Computed values

Ga$_3$NPAs in No. 156, substitutional Si on the P site, 1 in 4 / PET-MAD-S 1.6 (machine-learned potential) / substitution energy 1.91 eV
TiMoTe$_4$ in No. 187, substitutional In on the Mo site, 1 in 4 / LDA (remark: doubtful: it includes the strain energy of another functional's geometry) / substitution energy 2.41 eV
IrAl$_2$ in No. 123, substitutional Fe on the Al site, 1 in 16 / PBE / substitution energy 0.93 eV
HfTaB$_2$ in No. 123, substitutional Cl on the B site (next to 4 Hf and 2 Ta), 1 in 16 / TPSS (remark: doubtful: it includes the strain energy of another functional's geometry) / substitution energy -0.60 eV
211 MAX phase Nb$_2$AlC, substitutional B on the C site, 1 in 8 / PET-OMat-S (machine-learned potential) / substitution energy 0.32 eV
LaIrGe3 in I4mm, As substituting for Ge (5-fold site), 1 in 15 / PBE / substitution energy -0.15 eV
GaP (gallium monophosphide) in No. 119, substitutional Al on the Ga site, under +2.4% of biaxial strain in the (001) plane, 1 in 16 / PBEsol / substitution energy -0.32 eV
ordered Sn$_{0.5}$Ge$_{0.5}$O$_2$ in No. 13, substitutional N on the O site (next to 1 Ge and 2 Sn), 1 in 16 / SCAN (remark: doubtful: it includes the strain energy of another functional's geometry) / substitution energy 4.38 eV
WMo$_2$Si$_6$ in No. 21, substitutional P on the Si site (next to 4 Mo, 5 Si and 1 W), 1 in 24 / r2SCAN / substitution energy 1.24 eV
ordered In$_{1.5}$Al$_{0.5}$O$_3$ in No. 146, substitutional Cd on the In site (site 1 of 3), 1 in 12 / PET-OMat-S+D3(BJ) (machine-learned potential) / substitution energy 2.05 eV
LaNbO4 in I41/a, Sn substituting for Nb, 1 in 4 / LAK (remark: doubtful: it includes the strain energy of another functional's geometry) / substitution energy 6.32 eV
Sr$_3$CrN$_3$ in No. 176, substitutional In on the Cr site, 1 in 4 / MS2 (remark: doubtful: it includes the strain energy of another functional's geometry) / substitution energy 2.54 eV